Computed values

| Formula | Space group | Case | Functional | Theoretical energy gap [eV] | lab value |
|---|---|---|---|---|---|
| Sc7Ge2Te2 | Imm2 | - | DFT (LDA) | 0.00 | - |
| W4SeTe7 | Pm | +0.8% uniaxial strain along [100] | TASK | 0.99 | - |
| Rb2TiWN4 | I-4 | -1% biaxial strain in the (001) plane | DFT-HSE06 | 2.72 | - |
| Ba2LaTaO6 | C2/m | -0.5% uniaxial strain along [100] | DFT-HSE06 | 5.07 | - |
| Cu2SnSiF12 | P-1 | - | DFT-PBEsol | 0.00 | - |
| face-centered cubic Ar | - | at 4.5 GPa | DSH | 14.31 | Ar (solid, Fm-3m) at ambient pressure: band gap 14.17 eV (exciton absorption spectrum) |
| Ti6CdSn | Pmm2 | on the lattice of Ti6InSn | OFR2 | 0.00 | - |
| BaSr3Zr4O12 | P-42m | - | DFT-HSE06 | 5.10 | - |
| TaMo3Ru10Co2 | I4/mmm | at 10 GPa | DFT-PBEsol | 0.00 | - |
| Sc2Ru3Co | R-3m | +2% uniaxial strain along [0001], other dimensions held | DFT-r2SCAN | 0.00 | - |
| alpha-SrSiO3 | - | - | DFT-HSE06 | 6.42 | - |
| PF3 | P63 | - | MVS | 6.63 | - |